DFT results

Li3SbO3 (space group R3m) by r²SCAN => magnetic moment 0.0 Bohr magnetons per atom
NiPtCuAl (space group Pmmm) by r²SCAN => magnetic moment 0.0 Bohr magnetons per atom
perovskite O₃ScTb by r²SCAN (remark: 4f moments left out) => magnetic moment 0.0 Bohr magnetons per atom
Cs3PdH (space group Pm-3m) by r²SCAN => magnetic moment 0.0 Bohr magnetons per atom
ISbTe (space group R3m) by HSE06+D3 => magnetic moment 0.0 Bohr magnetons per atom
B20 OsSi by r²SCAN => magnetic moment 0.0 Bohr magnetons per atom
AsInTe₃ (space group R3m) by r²SCAN+rVV10 => magnetic moment 0.0 Bohr magnetons per atom
Fe3Al2Ge3 (space group P-1) by r²SCAN => magnetic moment 0.0 Bohr magnetons per atom
AlFe₄Ti₂V (space group P4/mmm) by r²SCAN => magnetic moment 0.0 Bohr magnetons per atom
WOBr3 (space group Immm) by r²SCAN+D4 => magnetic moment 0.0 Bohr magnetons per atom
I₂IrY₂ (space group P3̄m1) by DFT-LDA => magnetic moment 0.0 Bohr magnetons per atom
HNaPd (space group Cmcm) by r²SCAN => magnetic moment 0.0 Bohr magnetons per atom
AsGeMoTe₂ (space group P3̄m1) by rev-vdW-DF2 => magnetic moment 0.0 Bohr magnetons per atom
SrDyTlPb (space group P4mm) by r²SCAN (remark: 4f moments left out) => magnetic moment 0.0 Bohr magnetons per atom
H₃RhSc (space group Cmcm) by GGA-PBEsol => magnetic moment 0.0 Bohr magnetons per atom
CaLa₄N₄O (space group R3m) by r²SCAN+rVV10 => magnetic moment 0.0 Bohr magnetons per atom